Computed values

- an O vacancy near the interface of amorphous La2O3 on amorphous HfO2, 3.5 Å into the amorphous La2O3 from interface 1, at a site bonded to 4 La: DFT-HSE06 (remark: one site in one model; shallow levels aren't counted; the defect moves or rebonds away from this site; includes a wider rearrangement of the stack; a charge that is stable in HSE06 wasn't tried in r2SCAN; a lower structure may be missing) stable charge with the Fermi level at the VBM of amorphous La2O3 2 e, stable charge with the Fermi level at the CBM of amorphous La2O3 -2 e
- defect complex of an oxygen vacancy and an added fluorine atom near the a-La2O3/a-SiO2 heterointerface, 3.1 Å into the a-La2O3 from interface 1: TASK (remark: one site in one model; shallow levels aren't counted) stable charge with the Fermi level at the VBM of amorphous La2O3 1 e, stable charge with the Fermi level at the CBM of amorphous La2O3 -1 e